{"compound": "Pt2CdAl", "space_group": "P4/mmm", "method": "MN15-L", "calculated E_gap [eV]": 0.00}
{"compound": "HfSn₂O₆", "space_group": "P-31m, No. 162", "system": "on the lattice of HfPt2O6", "method": "r2SCANh", "calculated E_gap [eV]": 5.10}
{"compound": "Rb4SeTe", "space_group": "P4/mmm", "system": "on the lattice of K4SeTe", "method": "DD-r2SCANH", "calculated E_gap [eV]": 3.86}
{"compound": "BaCaAu₂P₂", "space_group": "P-3m1, No. 164", "method": "WC+SOC", "calculated E_gap [eV]": 0.00}